Simulation summary

When rhombohedral Ga2Al3As5 (No. 160) is calculated with SevenNet-0 (machine-learned potential), the formation energy is -0.44 eV/atom.

We ran PBE+U on LaCo2F8 (I-42m) and found that its formation energy is -3.03 eV/atom.

We ran SevenNet-l3i5 (machine-learned potential) on MgCd2Se3 (P3m1) (P3m1 order with 17% unlike pairs) and found that its formation energy is -0.83 eV/atom.

When cubic Co4Al3Fe (No. 229) is calculated with LDA, the formation energy is -0.49 eV/atom.

We ran PBE on TaV2WO8 (Cmm2) (remark: not the ground state; doubtful: it includes the strain energy of another functional's geometry) and found that its formation energy is -2.36 eV/atom.

We ran r2SCAN on Ba2Zr2Ti3O12 (R-3) (remark: doubtful: it includes the strain energy of another functional's geometry) and found that its formation energy is -3.44 eV/atom.

We ran PBEsol on Cr2NF (R-3m) (remark: doubtful) and found that its formation energy is -0.92 eV/atom.

We ran PBEsol on rhombohedral manganese metastannate (No. 161) (remark: not the ground state) and found that its formation energy is -1.56 eV/atom.

When CrCoCl3Br3 (R3) is calculated with MACE-MPA-0 (machine-learned potential) (remark: doubtful: it includes the strain energy of another functional's geometry), the formation energy is -0.82 eV/atom.

When cubic NbW2Al (No. 225) is calculated with SevenNet-l3i5 (machine-learned potential), the formation energy is -0.01 eV/atom.

We ran r2SCAN on tetragonal EuSnO2Cl2 (No. 99) (remark: doubtful: it includes the strain energy of another functional's geometry) and found that its formation energy is -2.12 eV/atom.

Experiment gives MoB2 (hexagonal, P6/mmm) a formation enthalpy of -96.2 kJ/mol (298 K). When hexagonal molybdenum diboride (No. 194) is calculated with rVV10 (remark: doubtful: it includes the strain energy of another functional's geometry), the formation energy is -0.37 eV/atom.

We ran LDA on monoclinic CdSn3O4 (No. 8) (remark: doubtful: it includes the strain energy of another functional's geometry) and found that its formation energy is -1.26 eV/atom.

We ran PET-MAD-S 1.6 (machine-learned potential) on monoclinic In5GaAl2As6Sb2 (No. 6) and found that its formation energy is -0.35 eV/atom.

When Ta2WN3 (P-62m) is calculated with PBE+rVV10L (remark: doubtful: it includes the strain energy of another functional's geometry), the formation energy is -0.94 eV/atom.

We ran PBE on PdPtSi2 (P21/m) and found that its formation energy is -0.62 eV/atom.

We ran PBE+D3(BJ) on tetragonal Li4PbN2 (No. 141) (remark: doubtful: it includes the strain energy of another functional's geometry) and found that its formation energy is -0.21 eV/atom.

When monoclinic Ge2BiSb3Te8 (No. 6) is calculated with PBEsol, the formation energy is -0.01 eV/atom.

When orthorhombic Fe3Co2 (No. 69) is calculated with PET-OMat-S (machine-learned potential), the formation energy is 0.01 eV/atom.

We ran LDA on Cd4ZnS5 (Imm2) (remark: doubtful: it includes the strain energy of another functional's geometry) and found that its formation energy is -0.68 eV/atom.

We ran PBEsol on orthorhombic Sb2GaAs3 (No. 44) and found that its formation energy is 0.01 eV/atom.

We ran r2SCAN on hexagonal MoReS4 (No. 187) (remark: doubtful: it includes the strain energy of another functional's geometry) and found that its formation energy is -0.63 eV/atom.

When HfGeSiO6 (P2) is calculated with PBEsol, the formation energy is -2.46 eV/atom.

When tetragonal ZrTi3S8 (No. 115) is calculated with r2SCAN, the formation energy is -1.42 eV/atom.

We ran r2SCAN on ScHf3Al12 (P4mm) and found that its formation energy is -0.45 eV/atom.

We ran PBE on orthorhombic GaAlNP (No. 26) and found that its formation energy is -0.55 eV/atom.

When hexagonal AlB3N2P2 (No. 187) is calculated with PET-OMat-S (machine-learned potential) (remark: doubtful: it includes the strain energy of another functional's geometry), the formation energy is -0.09 eV/atom.

We ran PBEsol on monoclinic NaFeS2O8 (No. 12) and found that its formation energy is -1.56 eV/atom.

We ran r²SCAN+rVV10 on trigonal WMoS2Te2 (No. 156) and found that its formation energy is -0.54 eV/atom.

When BiInN2 (P4/mmm) is calculated with PBEsol, the formation energy is 0.54 eV/atom.

When hexagonal NbWO4 (No. 187) is calculated with LDA (remark: doubtful: it includes the strain energy of another functional's geometry), the formation energy is -2.46 eV/atom.

When orthorhombic TiMoCo (No. 46) is calculated with PW91 (remark: doubtful: it includes the strain energy of another functional's geometry), the formation energy is -0.18 eV/atom.